DFT results

[r²SCAN+rVV10] freestanding ZrO2 membrane with (101) faces and 8 cation layers, derived from the tetragonal P42/nmc polymorph, indexed on a 3.6 × 3.6 × 5.2 Å cell, bare (remark: not checked against measurements): ECN of cation layer 1 from each surface, averaged over the two sides = 6.0, ECN of cation layer 2 from each surface, averaged over the two sides = 6.9, ECN of cation layer 3 from each surface, averaged over the two sides = 6.8, ECN of cation layer 4 from each surface, averaged over the two sides = 6.7